Calculated properties

Compound; System; Method; Distortion energy of the sheet [eV]
one lead atom on an unsupported, defect-free monolayer of 1T-PtS2; transition state for permeation through the layer; r2SCAN+rVV10; 7.14
one Hf atom on free-standing graphene with a six-atom hole (one ring) whose 6 rim atoms each carry one F; at the transition state for passing through; r2SCAN+rVV10; 2.25
one Cs atom on a free-standing octahedral (1T) ZrS2 monolayer missing one S atom from the upper face and a nearest S atom from the lower face; transition state for permeation through the layer; r2SCAN+rVV10; 2.15
one In atom on free-standing pristine monolayer h-BN, at 6% biaxial tension; at the transition state for passing through; r2SCAN+rVV10; 10.32
Ga single atom on a free-standing 1H-MoTe2 monolayer with a single O-for-Te substitution in the top Te layer; transition state for permeation through the layer; r2SCAN+rVV10; 2.91